First-principles data

[PBEsol] anatase-phase TiO2 with 1 Mg substituted for Ti and 1 O atom removed in a cell of 8 formula units, energetically most favorable arrangement found, no external stress, Cm space group, axes of the anatase parent cell with a ≤ b (remark: not checked against measurements; the anatase cell is probably only metastable; an anion lies between two sites, so this means little; the cell is polar, so this may be a frozen ferroelectric's response; includes local shifts around the defects): ionic contribution to the polarization based on formal charges = 8.0 μC/cm²
[r²SCAN+rVV10] free-standing (100) nanosheet of β-Ga2O3 (C2/m) containing 4 layers of cations, indices defined for lattice constants 12.2, 3.0, 5.8 Å, nothing adsorbed (remark: not checked against measurements): mean surface M–(μ_3-O) bond distance = 1.95 angstrom, avg. Bader charge of surface O (CN = 3) = -1.27 e
[DD-r²SCAN] C-type Sc2O3, fluorine–vacancy defect pair (F_O–Va_O), lowest-energy configuration for each charge state (remark: the supercell may bias an open shell's anisotropy; not checked against measurements): lowest principal value of the force dipole tensor at defect charge q = 0 (positive when it dilates the crystal) = 0.5 eV, middle principal value of the elastic dipole tensor P_ij at q = 0 (positive = expands the crystal) = 2.9 eV, highest principal component of the elastic dipole tensor, P_max (charge state 0, positive for expansion of the host) = 5.4 eV
[PBEsol ΔSCF on r²SCAN+rVV10 geometries] am-InGaZnO4 with a surface OH concentration of 6.9 per nm², surface O atom (bonded to 2 Zn, and to Zr of the adsorbate; accepting an H bond from O; 1.7 Å below the adsorbate-free surface's top heavy atom) beside intact adsorbed ZrCl4, areal coverage of 0.86 per square nanometer (remark: its lab check passed, but had no case like this; one small patch, and a learned potential made the glass; the surface is metastable, as it has a lower form; a bond of the surface opens): O 1s BE (vs. E_vac of the adsorbate-free surface, one-point calibration to experiment) = 534.73 eV, O 1s binding energy shift relative to the substrate peak = 0.09 eV
[transition-state theory with Eckart tunneling on PBE0-D3(BJ)//ωB97X-D3(BJ)] insertion SiCl(CH3)3(g) + SiH2(g) → CH3Si(CH3)2SiH2Cl(g) (remark: the same calculation in ωB97M-V missed its lab check on rates; overstated, as the saddle lies below the reactants; may be far slower at low pressure): log10 rate constant (cm3 molecule-1 s-1, 100 °C, high-P limit) = -10.6, log10 rate constant (cm3 molecule-1 s-1, 200 °C, high-P limit) = -11.3, log10 rate constant (cm3 molecule-1 s-1, 300 °C, high-P limit) = -11.8, log10 rate constant (cm3 molecule-1 s-1, 400 °C, high-P limit) = -12.1
[HSE06] a vacancy of S beside a vacancy of S in free-standing monolayer PdS2 (pentagonal) (remark: such sites, shapes and spins missed their lab check): net magnetic moment from spin at q = +1 = 1 μ_B, net magnetic moment from spin at q = 0 = 0.0 μ_B, net magnetic moment from spin at q = -1 = 1 μ_B
[ωB97M-V//ωB97X-D3(BJ)] gas-phase dissociative ionization e⁻ + Se(SiMe3)F → SeF⁺ + SiMe3 + 2 e⁻ (remark: not checked against measurements): thermochemical onset at 0 K = 13.19 eV
[HSE06] 3C-SiC (F-43m, No. 216), oxygen–vacancy defect pair (O_C–Va_C), lowest-energy configuration for each charge state (remark: not checked against measurements): ΔE_f (q = 0) at a hydrostatic volume change ΔV/V_0 = -1.5% = -45 meV, ΔE_f (q = 0) at a hydrostatic volume change ΔV/V_0 = +1.5% = 32 meV, ΔE_f at -2% biaxial strain in the (001) plane, lowest-energy defect orientation, q = 0 = -220 meV, ΔE_f at +2% biaxial strain in the (001) plane, lowest-energy defect orientation, q = 0 = -123 meV, formation energy at -1% strain under [110] uniaxial stress relative to the unstrained crystal, charge state 0, energetically most favourable orientation = -193 meV, formation energy at +1% strain under [110] uniaxial stress relative to the unstrained crystal, charge state 0, energetically most favourable orientation = -111 meV
[r²SCAN] GaSb (F-43m, No. 216), Te_Sb at the (111) CTB, twinned by rotation, not reflection, net charge +1: Bader charge on Te at the site closest to the fault plane = -0.56 e, shortest interatomic distance from Te at the site adjacent to the fault plane (closest site) = 2.763 angstrom, Bader charge on Te in the bulk-like region far from the fault = -0.55 e, shortest bond length of Te in the bulk-like region away from the fault = 2.762 angstrom
[rev-vdW-DF2] SiHMe3 adsorbed on Ru(0001), with a quarter layer of O in hcp hollows (2×2), coverage 0.99 per nm², reacted: split into SiC3H9 (on O) and H (on Ru), 1 Si-H bond opened (remark: not checked against measurements; other products may be lower): adsorption energy with surface reaction, referenced to the gas-phase molecule (exothermic negative) = -1.80 eV
[r²SCAN+rVV10] H2S on monoclinic HfO2(001) after fluorination to 7.6 bridging F per square nanometre, molecularly adsorbed at 0.95 per nm² (remark: not checked against measurements; one of several forms of this termination; the surface is metastable, as it has a lower form): binding energy to the surface (negative if bound) = -0.93 eV
[PBEsol on r²SCAN geometries] Mg at an Ta site in a-Ta50N32O18, site average (remark: not checked against measurements; a learned potential made the glass; other atoms move most in some hops; sites were chosen for an easy hop of the host's atom): E_m into a neighbouring V_Ta = 0.41 eV, excess activation energy of vacancy-mediated hopping over Ta's own (hop barrier difference less vacancy binding) = -1.30 eV
[r²SCAN+rVV10] CO adsorbed on bare AlN(10-10), coverage 1.08 per nm², intact (remark: not checked against measurements): binding energy to the surface (negative if bound) = -0.91 eV
[rev-vdW-DF2] a 5-layer stack of BN in Ab Ba Ac Cb Bc stacking, sites lettered from the bottom, anions in capitals (remark: not checked against measurements): calculated band gap = 4.01 eV
[r²SCAN+rVV10//rev-vdW-DF2] reaction SiH3Cl* → SiH3* + Cl* on Si-terminated C54-TiSi2(111) precovered with 10.3 Cl per nm², A = 1.36 nm² (remark: the same calculation in rev-vdW-DF2 missed its lab check on clean surfaces' barriers; the layer has a lower arrangement that the search missed; the barrier may be too high, as the path starts above the reactants' lowest state; the surface itself rearranges; counts from the reactant's rearranged layer; the top may be too high, as its layer is in a higher form than the reactant's; may include a further rebuilding of the surface; the clean surface's value is doubtful): transition-state destabilization relative to the clean surface, both energies referenced to the gas (positive = less stable) = 2.16 eV
[DD-PBE0] oxygen vacancy in amorphous mixed In–Zn oxide, metal ratio In:Zn = 1:3, 153-atom supercell, sample 3 (remark: a learned potential made the glass; not checked against measurements): energy of the conduction band minimum relative to the (+2/0) transition level, between each charge state's most favourable site = -0.17 eV